r²SCAN+rVV10 on rescaled rev-vdW-DF2 geometries run on Mg in place of one Ni atom in the top plane of the Ni-terminated δ-Ni2Si(100) surface, axes b < a < c (remark: the same calculation in rev-vdW-DF2 missed its lab check on pure metals; run without spin, though it may be magnetic) finished: E_seg (vs. equivalent site 4.4 Å deep, negative when this site is preferred) = -1.63 eV
HSE06 on r²SCAN geometries run on a-InGaZnO4 cooled at a rate of 270 × 10¹² K/s, In atom (bonded to 5 O and 1 H; to 6 O without the defect; 1.93 Å from the defect) at an O vacancy holding one H (charge -1; as H on metal; the missing O was bonded to 1 In, 1 Ga and 1 Zn; nearest metals Zn at 1.6 Å, In at 2.0 Å, Ga at 2.5 Å, Zn at 3.1 Å and Zn at 3.5 Å) (remark: such values missed their lab check, which had only other elements; a learned potential made the glass; it may ionize in a larger cell; metals trap two of the electrons, and in HSE06 such forms are almost never as stable as charge +1; includes a lasting rearrangement of the glass) finished: ¹¹⁵In quadrupole coupling C_Q (eQV_zz/h) = 200 MHz
r2SCAN run on diamond cubic Si (Fd-3m), interstitial F next to interstitial F, charge 0 (remark: such values missed their lab check; one k-point can split like atoms by about 0.3 eV; the frozen core may make Si's shifts 10 to 20% too large) finished: mean initial-state Si 2p binding energy shift of 2 atoms at 1.6 Å from the defect centre, relative to the pristine crystal = 1.01 eV, mean initial-state Si 2p binding energy shift of 4 atoms at 3.0 Å from the defect centre, relative to the pristine crystal = -0.03 eV, mean initial-state Si 2p binding energy shift of 2 atoms at 3.3 Å from the defect centre, relative to the pristine crystal = -0.31 eV, mean initial-state Si 2p binding energy shift of 4 atoms at 4.0 Å from the defect centre, relative to the pristine crystal = 0.08 eV, mean initial-state Si 2p binding energy shift of 2 atoms at 4.1 Å from the defect centre, relative to the pristine crystal = 0.01 eV, mean initial-state Si 2p binding energy shift of 2 atoms at 5.1 Å from the defect centre, relative to the pristine crystal = -0.20 eV
HSE06 run on m-HfO2, Hf interstitial, charge +1, spin 1/2, about C1 symmetry, nucleus: O with 4 Hf at 2.11 to 2.23 Å, 2.14 Å from the atom with the most spin finished: ¹⁷O hyperfine coupling (Axx + Ayy + Azz)/3 = -0.09 MHz, axial component of the ¹⁷O hyperfine tensor, (A∥ − A_iso)/2 = -4.36 MHz, ¹⁷O quadrupolar coupling constant CQ = 1.25 MHz, asymmetry parameter η = 0.27, net spin within the atom's Voronoi cell = 0.052 electrons, p-projected spin magnetization within the atom's PAW sphere = 0.008 electrons
ωB97M-V/C-PCM//B3LYP-D4 run on Ge–Si bond oxidation by H2O2 in aqueous solution for the Ge(OSiH3)3-SiH3 cluster model of SiGe beneath its native oxide, multistep oxidation in 1 M etchant with 3 extra explicit solvent waters (remark: this method missed its lab check; the change with temperature is unreliable; ωB97M-V's barriers for Ge and SiGe are far above those from measured etch rates) finished: log10(k_Eyring/s⁻¹) per bond at 80 °C with 1 mol/L etchant = -1.7
r2SCAN run on Mo (Im-3m, No. 229), Cu on a lattice site (remark: not checked against measurements) finished: impurity formation energy of Cu with μ_Cu = E_bulk(Cu) = 1.16 eV
binary-encounter-Bethe (BEB) theory on Hartree-Fock orbitals with an ωB97M-V threshold run on gaseous HfCl4(SMe2), name: tetrachloro(dimethyl sulfide)hafnium (remark: not checked against measurements; Hartree-Fock's electronic state may differ from DFT's) finished: total electron-impact ionization cross section at 12 eV = 0.307 Å², total electron-impact ionization cross section at 15 eV = 2.59 Å², total electron-impact ionization cross section at 20 eV = 8.49 Å², total electron-impact ionization cross section at 30 eV = 16.5 Å², total electron-impact ionization cross section at 50 eV = 23.0 Å², total electron-impact ionization cross section at 70 eV = 24.2 Å²
HSE06 run on wurtzite ZnO (P6_3mc, No. 186), Ag atom occupying a Zn lattice site, μ_tot(q = 0) = 1 μB, μ_tot(q = -1) = 0 μB (remark: such values missed their lab check) finished: relaxation energy in charge state 0, from the equilibrium geometry of charge state -1 = 0.68 eV, Huang–Rhys factor S for relaxation in charge state 0 from the geometry of charge state -1 = 16, effective phonon energy at charge 0, 0/-1 configuration coordinate = 37 meV, relaxation energy in charge state -1, from the equilibrium geometry of charge state 0 = 0.79 eV, Huang–Rhys factor S for relaxation in charge state -1 from the geometry of charge state 0 = 20, effective phonon energy at charge -1, 0/-1 configuration coordinate = 35 meV
LC-ωPBE-D3(BJ)/SMD//B3LYP-D4 run on the aqueous cleavage of the Si-C bond of Si(OH)3-CH3 (a cluster model of a low-k organosilicate) by HF, 3 further explicit waters, etchant at 1 mol/L, associative path (remark: this method missed its lab check) finished: ΔG of the reactant complex vs. separated reactants (25 °C) = 19.3 kJ mol⁻¹, relative Gibbs energy of TS1 (Si-F bond forming and H transfer, 25 °C, separated reactants taken as zero) = 79.8 kJ mol⁻¹, free energy ΔG of the reaction intermediate referenced to infinitely separated reactants (adduct, 25 °C) = 71.3 kJ mol⁻¹, TS2 free energy relative to the reactants at infinite separation (Si-C breaking, transfer of 2 H, T = 25 °C) = 165.0 kJ mol⁻¹, ΔG of the product complex vs. separated reactants (25 °C) = -78.7 kJ mol⁻¹
r2SCAN run on MoSi2 (I4/mmm, No. 139), C11b lattice, tensile axis [100], 8 GPa isotropic pressure maintained, all other σij relaxed, σ and ε taken from the pressurized state (remark: past the first instability in r2SCAN) finished: separation of the neighboring silicon atoms pulled apart most under tensile loading to 15% strain = 2.710 angstrom, separation of the neighboring silicon atoms pulled apart most under tensile loading to 16% strain = 2.718 angstrom, separation of the neighboring silicon atoms pulled apart most under tensile loading to 17.5% strain = 2.730 angstrom, separation of the neighboring silicon atoms pulled apart most under tensile loading to 20% strain = 2.745 angstrom
HSE06 run on β-Si3N4 (P63/m), Mn on Si's site, in its lowest form at each charge (remark: the supercell may bias an open shell's anisotropy; not checked against measurements) finished: change in defect formation energy at -1.5% volumetric strain under hydrostatic deformation, charge state -1, Fermi level at the VBM = 183 meV, change in defect formation energy at +1.5% volumetric strain under hydrostatic deformation, charge state -1, Fermi level at the VBM = -183 meV, formation enthalpy change of the defect in charge state -1 with -2% equibiaxial strain in the (001) plane, Fermi energy at the valence-band edge = 278 meV, formation enthalpy change of the defect in charge state -1 with +2% equibiaxial strain in the (001) plane, Fermi energy at the valence-band edge = -330 meV, formation energy at -1% strain under [100] uniaxial stress relative to the unstrained crystal, charge state -1, energetically most favourable orientation, Fermi level at the valence band maximum = -16 meV, formation energy at +1% strain under [100] uniaxial stress relative to the unstrained crystal, charge state -1, energetically most favourable orientation, Fermi level at the valence band maximum = -85 meV
transition-state theory on optB88-vdW//r²SCAN+rVV10 run on W (110), bare, reaction [O]* + Mo(CO)6 → [O]Mo(CO)5* + CO at a full inhibitor layer of CF3COOH (bound by CF3COOH → C2OF3* + O* + ½ H2; 3.4 per nm²), 1.48 nm² periodic slab, gas held at 10 Pa (remark: not checked against measurements; no saddle was found; the products lie above the transition state; with estimated vibrations) finished: log₁₀ of the net reaction rate per surface site (s⁻¹) at 150 °C, side reactions ignored = -8.8, log₁₀ of the net reaction rate per surface site (s⁻¹) at 250 °C, side reactions ignored = -6.7, log₁₀ of the net reaction rate per surface site (s⁻¹) at 350 °C, side reactions ignored = -5.4